DFT results

We ran AMSET (r2SCAN's bands fitted to HSE06's, without spin-orbit coupling) on AgHg2AlTe4 (space group I-42m) (temperature: 300, bands: hse06, carriers: electrons, doping: 19) and found that its μn at 300 K from AMSET is 622 cm² V⁻¹ s⁻¹, its AMSET-calculated n-type mobility at 300 K along the axis with the second-highest mobility is 629 cm² V⁻¹ s⁻¹, its POP share of the total electron scattering rate at 300 K (pure crystal) is 98 %, its 1/τ_POP (electrons, pure crystal, 300 K) is 33.1 per ps, its μe (n = 10¹⁹ cm⁻³, 300 K, AMSET) is 883 cm² V⁻¹ s⁻¹ and its AMSET n-type conductivity at 300 K for n = 10¹⁹ cm⁻³ is 1415 S/cm.

When Al2Zn2S5 (space group P21, No. 4) (temperature: 300, bands: hse06, carriers: electrons, doping: 19) is calculated with AMSET without the carriers' screening of phonons (r2SCAN's bands fitted to HSE06's, without spin-orbit coupling), the μn at 300 K from AMSET is 166 cm² V⁻¹ s⁻¹, the AMSET-calculated n-type mobility at 300 K along the axis with the second-highest mobility is 163 cm² V⁻¹ s⁻¹, the POP share of the total electron scattering rate at 300 K (pure crystal) is 94 %, the 1/τ_POP (electrons, pure crystal, 300 K) is 34.5 per ps, the μe (n = 10¹⁹ cm⁻³, 300 K, AMSET) is 70 cm² V⁻¹ s⁻¹ and the AMSET n-type conductivity at 300 K for n = 10¹⁹ cm⁻³ is 112 S/cm.

We ran AMSET without the carriers' screening of phonons (r2SCAN's bands fitted to HSE06's, without spin-orbit coupling) on SbSiTe3 (space group R-3, No. 148) (temperature: 300, bands: hse06, carriers: electrons, doping: 19) and found that its μn at 300 K from AMSET is 514 cm² V⁻¹ s⁻¹, its AMSET-calculated n-type mobility at 300 K along the axis with the second-highest mobility is 683 cm² V⁻¹ s⁻¹, its POP share of the total electron scattering rate at 300 K (pure crystal) is 94 %, its 1/τ_POP (electrons, pure crystal, 300 K) is 20.8 per ps, its μe (n = 10¹⁹ cm⁻³, 300 K, AMSET) is 261 cm² V⁻¹ s⁻¹ and its AMSET n-type conductivity at 300 K for n = 10¹⁹ cm⁻³ is 418 S/cm.

We ran AMSET without the carriers' screening of phonons (r2SCAN's bands fitted to HSE06's, with spin-orbit coupling) on Cu2S (space group P43212, No. 96) and found that its μn at 300 K from AMSET is 392 cm² V⁻¹ s⁻¹, its maximum n-type power factor at 300 K (AMSET) is 9.0 μW/(cm K²), its Seebeck coefficient calculated with AMSET at 300 K and an electron concentration of 10¹⁹ cm⁻³ is -163 uV/K, its peak dimensionless figure of merit for electron carriers at 300 K with an assumed phonon thermal conductivity κph is 0.22, its AMSET-calculated n-type mobility at 300 K along the axis with the second-highest mobility is 388 cm² V⁻¹ s⁻¹ and its 1/τ_POP (electrons, pure crystal, 300 K) is 14.6 per ps.

When Sb2TeS2 (space group R3m, No. 160) is calculated with AMSET without the carriers' screening of phonons (r2SCAN's bands fitted to HSE06's, with spin-orbit coupling), the μn at 300 K from AMSET is 143 cm² V⁻¹ s⁻¹, the maximum n-type power factor at 300 K (AMSET) is 4.0 μW/(cm K²), the Seebeck coefficient calculated with AMSET at 300 K and an electron concentration of 10¹⁹ cm⁻³ is -150 uV/K, the peak dimensionless figure of merit for electron carriers at 300 K with an assumed phonon thermal conductivity κph is 0.11, the AMSET-calculated n-type mobility at 300 K along the axis with the second-highest mobility is 184 cm² V⁻¹ s⁻¹ and the 1/τ_POP (electrons, pure crystal, 300 K) is 44.8 per ps.

When SnZrO4 (space group Cmmm, No. 65) (temperature: 300, carriers: electrons, doping: 19) is calculated with AMSET in r2SCAN with spin-orbit coupling, the μn at 300 K from AMSET is 144 cm² V⁻¹ s⁻¹, the Seebeck coefficient calculated with AMSET at 300 K and an electron concentration of 10¹⁹ cm⁻³ is -144 uV/K and the maximum n-type power factor at 300 K (AMSET) is 4.1 μW/(cm K²).

When AlZn2CuS4 (space group I-42m, No. 121) (temperature: 300, carriers: electrons, doping: 19) is calculated with AMSET in r2SCAN, the μn at 300 K from AMSET is 303 cm² V⁻¹ s⁻¹, the Seebeck coefficient calculated with AMSET at 300 K and an electron concentration of 10¹⁹ cm⁻³ is -134 uV/K and the maximum n-type power factor at 300 K (AMSET) is 5.6 μW/(cm K²).

We ran AMSET without the carriers' screening of phonons (r2SCAN's bands fitted to HSE06's, with spin-orbit coupling) on chalcopyrite-type NaPN2 and found that its μn at 300 K from AMSET is 35 cm² V⁻¹ s⁻¹, its maximum n-type power factor at 300 K (AMSET) is 1.8 μW/(cm K²), its Seebeck coefficient calculated with AMSET at 300 K and an electron concentration of 10¹⁹ cm⁻³ is -236 uV/K, its peak dimensionless figure of merit for electron carriers at 300 K with an assumed phonon thermal conductivity κph is 0.05, its AMSET-calculated n-type mobility at 300 K along the axis with the second-highest mobility is 27 cm² V⁻¹ s⁻¹ and its 1/τ_POP (electrons, pure crystal, 300 K) is 46.6 per ps.

We ran AMSET, without screening, in r2SCAN with spin-orbit coupling on Sc2GeTe4 (space group C2/m, No. 12) (temperature: 300, carriers: electrons, doping: 19) and found that its μn at 300 K from AMSET is 75 cm² V⁻¹ s⁻¹, its Seebeck coefficient calculated with AMSET at 300 K and an electron concentration of 10¹⁹ cm⁻³ is -278 uV/K and its maximum n-type power factor at 300 K (AMSET) is 16.0 μW/(cm K²).

We ran AMSET (r2SCAN's bands fitted to HSE06's, with spin-orbit coupling) on CdMg3Te4 (space group P-4m2, No. 115) and found that its μn at 300 K from AMSET is 243 cm² V⁻¹ s⁻¹, its maximum n-type power factor at 300 K (AMSET) is 5.3 μW/(cm K²), its Seebeck coefficient calculated with AMSET at 300 K and an electron concentration of 10¹⁹ cm⁻³ is -116 uV/K, its peak dimensionless figure of merit for electron carriers at 300 K with an assumed phonon thermal conductivity κph is 0.14, its AMSET-calculated n-type mobility at 300 K along the axis with the second-highest mobility is 248 cm² V⁻¹ s⁻¹ and its 1/τ_POP (electrons, pure crystal, 300 K) is 38.3 per ps.

We ran AMSET in r2SCAN with spin-orbit coupling on AlGaN2 (space group P3m1, No. 156) (temperature: 300, carriers: electrons, doping: 19) and found that its μn at 300 K from AMSET is 1101 cm² V⁻¹ s⁻¹, its Seebeck coefficient calculated with AMSET at 300 K and an electron concentration of 10¹⁹ cm⁻³ is -127 uV/K and its maximum n-type power factor at 300 K (AMSET) is 6.8 μW/(cm K²). Measurements on Al0.5Ga0.5N (alloy, P63mc) find an electron mobility of 74 cm²/(V s) (film, 4.4e+18 carriers per cm³, n-type, Si-In co-doped).

When LiAlTe2 (space group I-42d) is calculated with AMSET without the carriers' screening of phonons (r2SCAN's bands fitted to HSE06's, with spin-orbit coupling), the μn at 300 K from AMSET is 128 cm² V⁻¹ s⁻¹, the maximum n-type power factor at 300 K (AMSET) is 9.3 μW/(cm K²), the Seebeck coefficient calculated with AMSET at 300 K and an electron concentration of 10¹⁹ cm⁻³ is -232 uV/K, the peak dimensionless figure of merit for electron carriers at 300 K with an assumed phonon thermal conductivity κph is 0.21, the AMSET-calculated n-type mobility at 300 K along the axis with the second-highest mobility is 131 cm² V⁻¹ s⁻¹ and the 1/τ_POP (electrons, pure crystal, 300 K) is 31.9 per ps.

When Y2ScN3 (space group P-3m1) (temperature: 300, bands: hse06, carriers: electrons, doping: 19) is calculated with AMSET (r2SCAN's bands fitted to HSE06's, without spin-orbit coupling), the μn at 300 K from AMSET is 554 cm² V⁻¹ s⁻¹, the AMSET-calculated n-type mobility at 300 K along the axis with the second-highest mobility is 550 cm² V⁻¹ s⁻¹, the POP share of the total electron scattering rate at 300 K (pure crystal) is 96 %, the 1/τ_POP (electrons, pure crystal, 300 K) is 12.2 per ps, the μe (n = 10¹⁹ cm⁻³, 300 K, AMSET) is 641 cm² V⁻¹ s⁻¹ and the AMSET n-type conductivity at 300 K for n = 10¹⁹ cm⁻³ is 1028 S/cm.

We ran AMSET without the carriers' screening of phonons (r2SCAN's bands fitted to HSE06's, with spin-orbit coupling) on chalcopyrite ZnSiAs2 and found that its μn at 300 K from AMSET is 543 cm² V⁻¹ s⁻¹, its maximum n-type power factor at 300 K (AMSET) is 34.8 μW/(cm K²), its Seebeck coefficient calculated with AMSET at 300 K and an electron concentration of 10¹⁹ cm⁻³ is -280 uV/K, its peak dimensionless figure of merit for electron carriers at 300 K with an assumed phonon thermal conductivity κph is 0.66, its AMSET-calculated n-type mobility at 300 K along the axis with the second-highest mobility is 624 cm² V⁻¹ s⁻¹ and its 1/τ_POP (electrons, pure crystal, 300 K) is 8.6 per ps. Measurements on it find an electron mobility of 40 cm²/(V s) (1e+09 carriers per cm³, 298 K).

We ran AMSET without the carriers' screening of phonons (r2SCAN's bands fitted to HSE06's, with spin-orbit coupling) on InMg2AgTe4 (space group I-42m, No. 121) and found that its μn at 300 K from AMSET is 344 cm² V⁻¹ s⁻¹, its maximum n-type power factor at 300 K (AMSET) is 3.2 μW/(cm K²), its Seebeck coefficient calculated with AMSET at 300 K and an electron concentration of 10¹⁹ cm⁻³ is -107 uV/K, its peak dimensionless figure of merit for electron carriers at 300 K with an assumed phonon thermal conductivity κph is 0.09, its AMSET-calculated n-type mobility at 300 K along the axis with the second-highest mobility is 357 cm² V⁻¹ s⁻¹ and its 1/τ_POP (electrons, pure crystal, 300 K) is 28.8 per ps.

We ran AMSET without the carriers' screening of phonons (r2SCAN's bands fitted to HSE06's, with spin-orbit coupling) on ScAuS2 (space group R-3m, No. 166) and found that its μn at 300 K from AMSET is 65 cm² V⁻¹ s⁻¹, its maximum n-type power factor at 300 K (AMSET) is 14.3 μW/(cm K²), its Seebeck coefficient calculated with AMSET at 300 K and an electron concentration of 10¹⁹ cm⁻³ is -347 uV/K, its peak dimensionless figure of merit for electron carriers at 300 K with an assumed phonon thermal conductivity κph is 0.35, its AMSET-calculated n-type mobility at 300 K along the axis with the second-highest mobility is 71 cm² V⁻¹ s⁻¹ and its 1/τ_POP (electrons, pure crystal, 300 K) is 43.6 per ps.